PBEsol ΔSCF on r²SCAN geometries gives substitutional vanadium on the silicon site complexed with substitutional boron on the silicon site in 4H-carborundum (4H polytype, charge 0, on the Si site with 4 C at 1.89 to 1.90 Å and the Si site with 4 C at 1.88 to 1.89 Å, atom: V with 4 C at 1.90 to 1.96 Å, part of the defect) (remark: such values missed their lab check, which had only other elements; less sure, as charge may have moved towards the hole) a core-level V 2p binding-energy shift (relative to vanadium (V, which isn't a vacancy) on Si's site at charge +1) of -0.44 eV.